Computed values

1. monoclinic Cl7Cs4Ge2I (#8): r2SCAN+rVV10 calculated direct band gap 1.78 eV
2. rhombohedral La3Na3S8Sn2 (#160): HSE06 calculated direct band gap 1.33 eV
3. cubic CaLiN (#216): HSE06 calculated direct band gap 3.52 eV
4. triclinic O21Sc16 (#2), no spin: r²SCAN calculated direct band gap 0.33 eV
5. orthorhombic BrSY (#59): HSE06 calculated direct band gap 3.85 eV
6. monoclinic Na3S3Sn (#12): HSE06 calculated direct band gap 3.12 eV
7. rhombohedral BLuN2 (#166): PBE calculated direct band gap 3.36 eV
8. orthorhombic B5CK (#26): r²SCAN calculated direct band gap 1.37 eV